Sn3Ge3S2Se2Te2 (Cm) | optB88-vdW | calculated energy band gap: 0.37 eV
trigonal TiZr4S3Se7 (P3m1) | rVV10 | mean atomic volume: 24.5 Å³/atom